Formula  Symmetry  System  Method  Formation energy [eV/atom]  measured
Ag₂HgGeSe₄  I4̄2m  -  r2SCAN+rVV10  -0.22  -
InS  P6₃/mmc  -  optB86b-vdW  -0.55  InS (Pnnm): formation enthalpy = -138 kJ/mol
Zr₃Ni₂Ge₃  Cmcm  -  DFT (r2SCAN)  -0.83  -
SrSc₂Te₄  Pnma  -  r2SCAN+rVV10  -1.62  -
Zr₂₂InSb  P6̄m2  ISPIN = 1  DFT (r2SCAN)  -0.10  -
BaZn(CO₃)F₂  P6₃/m  -  DFT (r2SCAN)  -2.57  -
LiInSi₂O₆ pyroxene  -  -  DFT (r2SCAN)  -2.65  -
Ba₁₅WP₄₈  P1  -  r2SCAN+rVV10  -0.73  -